DFT results

## BiSb5Te9 [Cm], biaxially strained by +2.4% in the (001) plane, cell otherwise fixed
PBE+D3(BJ) results
elastic strain energy: 10.71 meV per atom
direction-averaged in-plane stress σip (positive for tension): 2.131 GPa

## ordered CoGe0.25Si0.75 [P2_1], under uniaxial strain of +1% in the [001] direction
PBEsol results
elastic strain energy: 0.952 meV per atom
uniaxial stress (+ tensile, − compressive): 2.884 GPa

## ordered WS0.5Se1.5 [P3m1], under biaxial strain of +1.5% in the (0001) plane
PBE+D3(BJ) results
elastic strain energy: 6.380 meV per atom
direction-averaged in-plane stress σip (positive for tension): 3.540 GPa

## Co3Fe2Ni3 [Pmmm], under uniaxial strain of +2.4% in the [100] direction
MEAM (force field) results
elastic strain energy: 3.698 meV per atom
uniaxial stress (+ tensile, − compressive): 4.439 GPa